At the r2SCAN+rVV10 level, a ferroelectric Pca2_1 Hf0.5Zr0.5O2(111) film sandwiched between Ru(0001) electrodes under short-circuit conditions (6 cation planes thick, ordered alloy, hcp Ru strained to fit the film, abrupt single-domain model, polarization counted from cubic fluorite, with 1/2 O removed for each outermost cation at its top interface, polarized toward the top interface) (remark: not checked against measurements) shows an out-of-plane polarization in the film's middle as a share of the bulk's of 92 %.

At the r²SCAN level, an O atom (bonded to 1 In, 1 Ga and 2 Zn; to 1 Ga and 3 Zn without the defect; 2.83 Å from the defect) at an O vacancy (charge 0; the missing O was bonded to 2 Ga and 1 Zn; nearest metals Ga at 1.4 Å, Ga at 1.6 Å, Zn at 1.7 Å, Ga at 3.1 Å and Ga at 3.5 Å) in amorphous InGaZnO_x (In/Ga/Zn molar ratio 1/1/4) (remark: not checked against measurements; a learned potential made the glass; with the core hole its sign may differ) shows an initial-state O 1s binding-energy shift (relative to its element's mean in the defect-free film) of -0.04 eV and an initial-state O 1s binding-energy shift (relative to the same atom without the defect) of 0.05 eV.

According to binary-encounter-Bethe (BEB) theory on Hartree-Fock orbitals with an ωB97M-V threshold, gaseous MoBr5 (name: molybdenum pentabromide) (remark: not checked against measurements; its ionization threshold is unsure; Hartree-Fock's electronic state may differ from DFT's) has an electron-impact ionization rate coefficient (Maxwellian electrons, kT = 2 eV) of 6e-16 m³/s, an electron-impact ionization rate coefficient (Maxwellian electrons, kT = 3 eV) of 5.2e-15 m³/s, an electron-impact ionization rate coefficient (Maxwellian electrons, kT = 5 eV) of 3.4e-14 m³/s and an electron-impact ionization rate coefficient (Maxwellian electrons, kT = 10 eV) of 1.7e-13 m³/s.

At the PBE0-D3(BJ)//ωB97X-D3(BJ) level, the gas-phase dissociative electron attachment e⁻ + Hf(OMe)4(NHMe2) → Hf(OMe)3(NHMe2)⁻ + OCH3 (remark: not checked against measurements) shows a thermochemical threshold energy at 0 K of 5.00 eV.

According to PBEsol ΔSCF on r2SCAN geometries, a vacancy on the nitrogen sublattice (V_N) in AlN (charge +3, atom: Al with 3 N at 1.80 to 1.81 Å, 2.3 Å from the defect) (remark: such values missed their lab check, which had only other elements) has a core-level Al 2p binding-energy shift (relative to the perfect crystal) of 2.07 eV.

At the r2SCAN-D4//ωB97X-D3(BJ) level, the Cl⁻ + HfH2Cl⁺ ion-pair channel of gas-phase HfH2Cl2 under electron impact (remark: not checked against measurements) shows a thermochemical threshold energy at 0 K of 9.43 eV.

According to ωB97X-D3(BJ), the gas-phase insertion reaction of SiH2 with SiCl4 giving SiH2ClSiCl3 has an activation entropy at 298 K and 1 bar (from separated reactants, singlet path) of -143.7 J/(mol K) and a zero-point contribution to the activation enthalpy (from separated reactants, singlet path) of 9.4 kJ/mol.

At the r2SCAN-D4//ωB97X-D3(BJ) level, gaseous IrBr⁺ (quartet, cation of: iridium monobromide) (remark: the doublet is spin-contaminated, so the true gap may differ much) shows an electronic energy of the doublet relative to the quartet of 0.53 eV.

According to rev-vdW-DF2, the reaction CH2C(C)C* → CHC(C)C* + H* on Ru(10-15) has a C-H distance in the transition state (breaking bond) of 1.72 Å, a magnitude of the transition state's imaginary frequency (rigid slab) of 870 cm-1, a net Bader charge on the adsorbate in the transition state of -1.38 e and a zero-point correction to the forward barrier of -0.20 eV.

At the scalar-relativistic ωB97M-V level, a neutral Ca atom interacting with a neutral Ag atom in vacuum (state: lowest found, energy reference: free atoms) (remark: not checked against measurements) shows an interaction energy (0.25 Å apart) of 9757.8 eV, an interaction energy (0.3 Å apart) of 6504.6 eV, an interaction energy (0.35 Å apart) of 4380.3 eV, an interaction energy (0.4 Å apart) of 3065.5 eV, an interaction energy (0.45 Å apart) of 2217.0 eV and an interaction energy (0.5 Å apart) of 1644.1 eV.

At the HSE06-D3//r2SCAN+rVV10 level, SiCl4 adsorbed on β-Si3N4(0001) with 6.0 OH and 6.0 NH per nm² (coverage 0.67 per nm², intact) (remark: not checked against measurements; the surface is metastable, as it has a lower form) shows an adsorption energy (negative if bound) of -0.48 eV.

At the HISS level, a-In-Ga-Zn-O (In:Ga:Zn = 10:1:1) containing an O_i defect (where at net charge 0 the defect is a peroxide dumbbell, its two O ends bound to In at 2.18/2.26 Å and 2.16/2.22 Å respectively) (remark: a learned potential made the glass; not checked against measurements, and a related check on crystals missed; one site in one model) shows a transition level below conduction band (0/-2) of 0.87 eV and a transition level above valence band (0/-2) of 2.11 eV.

According to harmonic transition-state theory on RPBE//rev-vdW-DF2, the breakup of a C6 chain into 2 CCC units (all species adsorbed) on the (110) face of molybdenum (chain-C6: a chain of bare carbon atoms) has a log10 of the forward rate constant in s⁻¹ (200 °C) of 0.0, a log10 of the forward rate constant in s⁻¹ (300 °C) of 2.4, a log10 of the forward rate constant in s⁻¹ (400 °C) of 4.1 and a log10 of the backward rate constant in s⁻¹ (300 °C, per site at unit coverages) of 0.4.

According to r2SCAN on r2SCAN+rVV10 geometries, an O atom (bonded to H and C; donating an H bond to F) of intact adsorbed HCOOH on amorphous Al2O3 bearing 7.2 fluorine atoms per square nanometer (adsorption density 0.90 nm⁻²) (remark: one small patch, and a learned potential made the glass; the surface is metastable, as it has a lower form) has a Bader charge of O (ground state) of -1.23 e.

At the r²SCAN level, the nitrogen-zinc pair (N_O–Zn_i) in ZnO (net charge +1 e) shows a Bader charge of Zn (mean over 2 atoms 2.9 Å from the defect's centre) of 1.23 e, a Bader charge of Zn (one atom 3.0 Å from the defect's centre) of 1.25 e, a Bader charge of O (one atom 3.3 Å from the defect's centre) of -1.29 e, a Bader charge of O (one atom 3.6 Å from the defect's centre) of -1.30 e, a Bader charge of Zn (mean over 2 atoms 3.7 Å from the defect's centre) of 1.27 e and a Bader charge of Zn (one atom 3.8 Å from the defect's centre) of 1.26 e.

According to B2GP-PLYP-D3(BJ)//ωB97X-D3(BJ), the gas-phase ion-pair formation e⁻ + ZrF4(NHMe2) → ZrF3(NHMe2)⁺ + F⁻ + e⁻ (remark: not checked against measurements) has a thermochemical threshold energy at 0 K of 9.05 eV.